Calculated properties

Ag16PbMg7Ge8Se32 (space group P-4) (anion: Se) was studied in HSEsol, where its reaction energy for hydrolysis to H<sub>2</sub>Se equals -0.19 eV per H₂O. Within DFT-r2SCAN, ordered CsGa<sub>0.5</sub>Al<sub>0.5</sub>Se<sub>2</sub> (space group C2, #5) (anion: Se) is found to have a reaction energy for hydrolysis to H<sub>2</sub>Se of -0.69 eV per H₂O.